{"compound": "La₃MnGa₅O₁₄", "space_group": "No. 150", "method": "r²SCAN+U", "elastic constant C11 [GPa]": 202, "elastic constant C12 [GPa]": 117, "elastic constant C13 [GPa]": 103, "elastic constant C33 [GPa]": 262, "elastic constant C44 [GPa]": 54.5, "elastic constant C14 [GPa]": -12.6}
{"compound": "Li₂MnO₂F", "space_group": "No. 2", "method": "HSE", "calculated minimum direct band gap [eV]": 3.46}
{"compound": "TlSnCl₃", "space_group": "No. 148", "method": "r²SCAN+rVV10", "calculated minimum vertical band gap in the presence of SOC [eV]": 3.56}
{"compound": "Sr2Pd6BiP", "space_group": "Pmmn", "method": "r²SCAN", "electric field gradient Vzz at Sr [×10²¹ V/m²]": 1.22, "EFG asymmetry parameter η at the Sr site": 0.06, "Sr quadrupolar coupling constant CQ (absolute value) [MHz]": 9.03, "highest Sr NQR frequency [MHz]": 1.50, "electric field gradient Vzz at Bi [×10²¹ V/m²]": 31.5, "EFG asymmetry parameter η at the Bi site": 0.87}